First-principles data

According to rev-vdW-DF2, the reaction Mo((CH3)3CNH2)N* → MoN* + (CH3)3CNH2* on Mo/N-terminated β-Mo2N(001) (remark: this method missed its lab check; the saddle has no imaginary mode on a rigid slab; an earlier saddle may be higher; the saddle is mainly another motion than the bond's breaking) has a forward barrier Ea,fwd, referenced to the adsorbed reactant of 0.50 eV.
According to r2SCAN+rVV10, a wurtzite-structured ZnO(0001) thin film with ruthenium (0001) top and bottom electrodes shorted together (8 cation planes thick, hcp Ru strained to fit the film, abrupt single-domain model, at the interface that the polarization points toward) (remark: not checked against measurements) has a distance along the interface normal from the film's last cations to the 1st electrode layer of 2.39 angstrom, a buckling of the first electrode layer of 0.06 angstrom, an electrode Bader charge (half nearest the interface) of -0.92 e/nm², an average Bader charge per O atom in the film's outermost O layer of -1.24 e and a greatest out-of-plane protrusion of the film's O atoms past its interfacial cation layer of -0.72 angstrom.
At the DFT-HSE06 level, interstitial Y in c-Si (charge 0, spin 3/2, about Td symmetry, nucleus: Si with 4 Si at 2.35 to 2.36 Å, 8.07 Å from the atom with the most spin, mean of 24 alike) (remark: the ground state is unsure; probably depends on the cell's size; rough, as it's sensitive to the k-mesh; the isotropic part lacks core polarization) shows a ²⁹Si principal hyperfine coupling constant (smallest in magnitude) of -4.41 MHz, a ²⁹Si hyperfine parameter A2 (principal values ordered by magnitude) of -4.48 MHz and a ²⁹Si HF tensor principal value Aii (largest in magnitude) of -4.67 MHz.
At the optB88-vdW//rev-vdW-DF2 level, the decomposition of surface-bound CF2O to surface-bound CF2 and oxygen adatom on Ru(0001) (remark: the same calculation in rev-vdW-DF2 missed its lab check) shows a forward barrier Ea,fwd, referenced to the adsorbed reactant of 0.72 eV and a TS energy vs. gas-phase reactant of -0.19 eV.
At the DFT-r2SCAN level, interstitial O in amorphous In-Zn-O with an In/Zn atomic ratio of 1/3 (at a site where it rests at charge 0 as a peroxide ion, with O bonded to Zn at 2.07 Å, In at 2.28 Å, In at 2.41 Å, and O bonded to Zn at 2.05 Å, Zn at 2.10 Å, In at 2.22 Å) (remark: a learned potential made the glass; not checked against measurements, and a related check on crystals missed; a single hole may be bound too weakly; one site in one model; includes a lasting rearrangement of the glass) shows an effective correlation energy U of 0.05 eV.
According to r2SCAN+rVV10, SiCl4 adsorbed on α-quartz SiO2(0001) with 9.7 geminal silanols per nm² (coverage 0.70 per nm², intact) has a substrate deformation energy E_def,sub of 0.00 eV, a deformation energy of the adsorbate of 0.00 eV, an interaction energy of the deformed adsorbate and surface of -0.37 eV, a dispersion component of the adsorption energy from the nonlocal correlation functional of -0.27 eV, a ΔZPE of adsorption of 0.01 eV and a maximum adsorbate vibrational wavenumber (harmonic approximation) of 611 cm-1.
At the DFT-PBEsol level, a single Pt adatom on graphene (unreacted with the surface) (remark: the same calculation in r2SCAN+rVV10 missed its lab check; the program warned about an electronic state) shows a −E_ads, relative to the free atom (positive for stable adsorption) of 2.11 eV.
At the scalar-relativistic r2SCAN level, the B–Ag pair (neutral atoms, isolated) (lowest electronic state found, head-on collision, vs. center-of-mass energy) (remark: not checked against measurements) shows an apsis of the collision at 1000 eV of 0.388 angstrom and an apsis of the collision at 3000 eV of 0.247 angstrom.
At the DFT-HSE06 level, molecular O2 trapped interstitially in an amorphous In/Ga/Zn oxide, In:Ga:Zn = 10:1:1 (remark: a learned potential made the glass; not checked against measurements, and a related check on crystals missed) shows a standard deviation over sites beside voids of the effective correlation energy U of 0.42 eV.
At the rev-vdW-DF2//r2SCAN+rVV10 level, MeOH adsorbed on bare amorphous InGaZnO4 (molecular adsorption, coverage 0.86 nm⁻²) (remark: not checked against measurements; one small patch, and a learned potential made the glass) shows an energy of adsorption, negative when adsorption is favorable of -1.40 eV.
According to DLPNO-CCSD(T)/CBS//B3LYP-D4 plus ωB97M-V/SMD solvation with no outer waters and a literature proton hydration energy, the reaction [Ru(NH3)2(H2O)4]²⁺ ⇌ [Ru(NH3)2(OH)(H2O)3]⁺ + H⁺ in aqueous solution (remark: the same calculation in ωB97M-V/SMD missed its lab check; the method's mean absolute error on like measurements is 4.4 log units) has a dissociation constant (pKa, 25 °C) of 12.0.
At the B2GP-PLYP-D3(BJ)//ωB97X-D3(BJ) level, the gas-phase dissociative ionization e⁻ + AlEt3 → AlEt2⁺ + C2H5 + 2 e⁻ (remark: not checked against measurements) shows a thermodynamic threshold energy at 0 K of 9.18 eV.
At the r2SCAN (VASP) level, Cd solute atom at an Ga lattice site, coherent TB on (111), in GaP (F-43m) (rotation twin, q = -1) (remark: not checked against measurements; uncertain by about 0.005 eV from the potential step across the fault) shows a dopant segregation energy at the site closest to the fault plane, taken from the side of the polar fault with the lower dopant energy, negative values meaning segregation is favored of -0.029 eV.
At the rev-vdW-DF2 level, protonation of adsorbed acac by HCOOH* to form Hacac* and HCOO* on Ir(111) (Hacac: acetylacetone (enol), acac: acetylacetonate) shows an O-H bond length in the transition state (breaking bond) of 1.17 angstrom, a transition-state O–H distance for the bond being formed of 1.25 angstrom, a magnitude of the imaginary vibrational wavenumber at the saddle point, slab kept rigid of 270 cm-1, a net Bader charge of the adsorbate at the transition state of -0.66 e and a zero-point energy correction to the forward activation energy of -0.07 eV.
According to RPBE, interstitial C at the metastable form of the coincidence interface of C54 TiSi2(001) with N-terminated wurtzite AlN(000-1) (one solute in every 0.79 nm², 4:9 surface cells coincident, 0.1° twist, AlN lattice strained by 2.5% and 1.9%, axes ordered from a (shortest) to c (longest)) (remark: the same calculation in r2SCAN missed its lab check; an idealized interface, with no sites tried inside the AlN; the clean interface may be only metastable; the fracture surfaces are metastable; the conductor would break within itself first) has a change in Griffith work of interfacial separation per solute atom (Rice-Wang, negative if embrittling), solute on the TiSi2 fracture surface of -0.45 eV.
According to ωB97M-V/SMD//B3LYP-D4 with no outer waters, aqueous [PbF(H2O)3]⁺ (distorted seesaw, singlet) has an E_HOMO of -10.838 eV, a lowest virtual orbital energy εL (possibly a diffuse state) of 0.605 eV, a ΔG_solv (implicit solvent) of -401.4 kJ mol⁻¹ and a dipole moment about the center of mass of 12.30 D.